Formula & Symmetry & Method & Remark & Effective mass of electrons [m0] \\
\hline
cubic MgTiRhGa & F-43m & HSE06 & - & 1.30 \\
monoclinic ZnCdGa4O8 & C2/m & PBEsol & - & 0.20 \\
monoclinic KNa2POS3 & Cm & PBEsol & doubtful & 0.37 \\
orthorhombic Cs2SiAsP & Ima2 & r²SCAN+D4 & - & 0.57 \\
rhombohedral KTlGe2Br6 & R3 & r2SCAN & - & 0.45 \\
tetragonal Be2Mg2STe3 & P-4m2 & LDA & - & 0.20 \\
triclinic Pd2SiGeS8 & P-1 & SCAN+rVV10 & doubtful & 0.47 \\
tetragonal Tl2CdGeS4 & I-42m & r2SCAN & - & 0.44 \\
rhombohedral Y2In2GaN5 & R-3m & TASK & - & 0.19 \\
trigonal SrCaNI & P-3m1 & vdW-DF-cx & - & 0.68 \\
rhombohedral TlCu2InCl6 & R-3 & SCAN & - & 0.48 \\
rhombohedral CsKS & R-3m & r2SCAN & - & 0.37 \\
orthorhombic Cs2RbKH4 & Cmmm & r²SCAN+D3(BJ) & doubtful & 0.51 \\
triclinic MgInAlSe3S & P1 & PBEsol & - & 0.21 \\
monoclinic Cd2HgZnTe4 & Pm & r2SCAN & - & 0.07 \\
AgGaCl4 & I-4 & PBEsol & - & 0.48 \\
Ge2MgS2Te & P3m1 & PBEsol & - & 0.15 \\
orthorhombic BaYAgS2Te & Cmcm & r²SCAN+D3(BJ)-ATM & - & 0.82 \\
monoclinic K2CaHfS4 & P2/m & r²SCAN+D3(BJ)-ATM & - & 0.58 \\
cubic Ba2GaTaO6 & Fm-3m & r²SCAN+D3(BJ)-ATM & - & 1.22 \\
monoclinic Ba2CaSnSeS3 & Pm & r2SCAN & - & 0.47 \\
MgCdAt4 & I41/a & LDA & - & 0.14 \\
SrGaAlS4 & P4/nbm & BLYP & - & 0.41 \\
cubic LiZrPtGa & F-43m & WC & - & 1.85 \\
tetragonal CsRbCa2As2 & P4mm & PBEsol & - & 0.22 \\
tetragonal Ag2CuVTe4 & P-42m & LDA & doubtful & 1.48 \\
BeCN2 & I-4m2 & TASK & - & 0.69 \\
rhombohedral Be3MgSeTe3 & R3m & PBEsol & - & 0.38 \\
triclinic Li2Na2ZrS3Se & P1 & PBEsol & doubtful: it relaxed to a cell whose proportions differ from the given one's by over 8% & 0.92 \\
monoclinic In3AsS2Se4 & Cm & r²SCAN+D3(BJ) & doubtful & 0.56 \\
tetragonal Sc2O2BrI & P4mm & LDA & - & 2.50 \\
monoclinic CaTl2Cl4 & C2/m & r2SCAN & - & 0.59 \\